Computed values

When the (30-31) surface of Ni3ZnGa2 (P6/mmm) (no spin) is calculated with r2SCAN, the γ_surf is 1.7 J m-2. We ran r2SCAN on the (100) surface of GdLuO3 (Pnma) and found that its γ_surf is 1.3 J m-2. We ran r2SCAN on a (110) slab of tetragonal intermetallic TiV₄MnRu₂ (P4/mmm) and found that its γ_surf is 2.7 J m-2. When a (303̄1) slab of hexagonal intermetallic PaNi₅ (P6/mmm) is calculated with r2SCAN, the γ_surf is 2.3 J m-2. We ran r2SCAN on the (113) surface of ScMgFe2Ir4 (P4/mmm) and found that its γ_surf is 2.3 J m-2. When the (111) surface of Sr2ThSi4O12 (P4/nbm) is calculated with PBEsol, the γ_surf is 1.3 J m-2. When the (110) surface of Ba24BeHf5O36 (P-1) is calculated with r2SCAN, the γ_surf is 0.7 J m-2. We ran r2SCAN+rVV10 on the (0001) surface of La4Ir9B2 (P-3m1) and found that its γ_surf is 2.1 J m-2.